We ran r²SCAN on RbAcSn2O6 (rubidium actinium tin oxide) (space group Cm) and found that its density is 7.77 g/cm³ and its cohesive energy is 5.10 eV/atom.
We ran r²SCAN+rVV10 on KAuCl3 (potassium gold chloride) (space group C2/m) and found that its energy of formation is -1.23 eV per atom.
When Cs2BaF4 (space group I4/mmm) is calculated with r²SCAN+rVV10, the net moment is 0.00 μB per atom.
We ran r²SCAN+rVV10 on KBaSb (space group P63/mmc) and found that its density-of-states mass of the electrons is 0.55 mₑ, its electron mass in the lightest direction is 0.21 mₑ, its electron mass in the heaviest direction is 0.47 mₑ, its electrons' distance to the next band at their edge is 0.41 eV, its density-of-states mass of the holes is 0.27 mₑ and its hole mass in the lightest direction is 0.12 mₑ.
When MAX-phase Nb2GaC is calculated with GGA-PBEsol, the resistivity at 300 K is 21.0 μΩ cm.
We ran optB86b-vdW on Pt2TeSe (space group R3m) and found that its density is 11.58 g/cm³, its energy above competing phases is 38 meV/atom and its states at Fermi level is 0.53 per eV per atom.
When Au3TlSi (gold thallium silicide) (space group P4/nmm) is calculated with HSE06, intrinsic part, bands filled at 300 K, the spin Hall conductivity in HSE06 is 14 ħ/e S/cm and the spin Hall conductivity in HSE06 with the spin along its own flow is 156 ħ/e S/cm.
We ran HSE on Rb3VO4 (space group I-42m) and found that its calculated band gap is 5.02 eV.
When Li2NbSbO6 (space group R3) is calculated with r²SCAN, the volume is 11.2 Å³ per atom.
We ran GGA-PBEsol on Sn9P8S(210) (space group I4/mmm) and found that its surface energy is 0.58 J/m².
When BaTh2C6 (space group C2/m) is calculated with r²SCAN, the width of the clear window above the lowest plasmon is 0.00 eV, the width of the hyperbolic range of photon energy is 0.16 eV, the chroma C* is 40, the lightness L* is 80, the redness a* is -2 and the yellowness b* is 40.
When Ta2B (tantalum boride) (space group I4/m) is calculated with linear response in PBEsol, the electron-phonon coupling λ is 0.39.
When intermetallic Fe3Pt2Ga (space group Cmmm) is calculated with r²SCAN+rVV10, the volume is 13.4 Å³ per atom.
When NaBiTi2O6 (sodium bismuth titanium oxide) (space group P4mm) is calculated with at 0 K, r²SCAN, the largest clamped Pockels coefficient r is 23.01 pm/V, the clamped n³r in the best direction is 249.0 pm/V and the largest clamped n³r over the permittivity along the field is 10.75 pm/V.
When LiN3 (space group C2/m) is calculated with HSE, the calculated least direct gap is 5.52 eV.
When intermetallic AuAl9 (space group Cmcm) is calculated with PBEsol, Reuss's bound at 300 K, the Reuss bulk modulus at 300 K by PBEsol is 81.7 GPa.
We ran r²SCAN on LaTiGe (lanthanum titanium germanide) (space group P4/nmm) and found that its energy of formation is -0.72 eV per atom.
When Li2GeTeO6 (space group R3) is calculated with r²SCAN, the density is 4.96 g/cm³, the energy above competing phases is -19 meV/atom and the cohesive energy is 4.38 eV/atom.
We ran r²SCAN on CdSnO3 (cadmium tin oxide) (space group Pnma) and found that its mean lattice thermal conductivity with one isotope of each element at 300 K by the Boltzmann equation in r2SCAN is 4.19 W/(m K) and its share of the heat-carrying phonons' scattering that is by four-phonon collisions at 300 K by the Boltzmann equation in r2SCAN is 24 %.
We ran r²SCAN+rVV10 on GaSnO(BO3) (space group Pmc2_1) and found that its energy of formation is -2.11 eV per atom.
We ran r²SCAN+rVV10 on K3Ba3SbP2 (space group P-62m) and found that its density is 3.77 g/cm³, its energy above competing phases is 90 meV/atom and its cohesive energy is 3.00 eV/atom.
When RbTlC4O4 (space group Cm) is calculated with r²SCAN, the net moment is 0.00 μB per atom.
We ran HSE on Bi(HF2)3 (space group Pm-3) and found that its net moment is 0.00 μB per atom.
When L21 Au2ZrIn is calculated with isotropic Eliashberg theory in PBEsol, the superconducting temperature by isotropic Eliashberg theory is 0.5 K.